- Ca-Mg-Bi compound CaMg₂Bi₂ [P-3m1, No. 164], uniaxial strain ∥ [1-100]: +1%: PBEsol+D3 lowest Γ-point phonon frequency excluding acoustic modes (imaginary reported as negative) 61.13 cm⁻¹
- WO3 [P4/nmm]: PBE lowest Γ-point phonon frequency excluding acoustic modes (imaginary reported as negative) -182.6 cm⁻¹
- indium gallium nitride InGaN₂ [P3m1, No. 156]: PBEsol+D3(BJ) lowest Γ-point phonon frequency excluding acoustic modes (imaginary reported as negative) 96.86 cm⁻¹
- Cd2ZnN2 [I4/mmm]: PBEsol lowest Γ-point phonon frequency excluding acoustic modes (imaginary reported as negative) 63.70 cm⁻¹
- Li-Zn compound Li₃Zn [Fm-3m, No. 225], at the lattice parameters of Li₃Au: PET-OMat-S (machine-learned potential) lowest Γ-point phonon frequency excluding acoustic modes (imaginary reported as negative) 186.3 cm⁻¹
- Ti2PdZn [P4/mmm]: MACE-MPA-0 (machine-learned potential) lowest Γ-point phonon frequency excluding acoustic modes (imaginary reported as negative) 111.7 cm⁻¹
- strontium zirconium titanium oxide Sr₃ZrTiO₇ [I4mm, No. 107]: rigid-ion Morse (force field) lowest Γ-point phonon frequency excluding acoustic modes (imaginary reported as negative) 71.92 cm⁻¹
- ScCu2 [I4/mmm], at 5 GPa: PET-OMAD-S (machine-learned potential) lowest Γ-point phonon frequency excluding acoustic modes (imaginary reported as negative) 178.5 cm⁻¹
- Ta-Nb-Bi compound TaNbBi₂ [Imm2, No. 44]: LDA lowest Γ-point phonon frequency excluding acoustic modes (imaginary reported as negative) 81.63 cm⁻¹
- indium aluminum antimonide InAlSb₂ [P3m1, No. 156], (0001)-plane biaxial strain: +1%, cell clamped out of plane: PBEsol lowest Γ-point phonon frequency excluding acoustic modes (imaginary reported as negative) 36.76 cm⁻¹
- corundum-type diindium trioxide, under biaxial strain of -0.8% in the (0001) plane: PBEsol lowest Γ-point phonon frequency excluding acoustic modes (imaginary reported as negative) 123.0 cm⁻¹
- delafossite copper indium oxide [R-3m, No. 166], under biaxial strain of +1.6% in the (11-20) plane: SevenNet-l3i5 (machine-learned potential) lowest Γ-point phonon frequency excluding acoustic modes (imaginary reported as negative) 117.6 cm⁻¹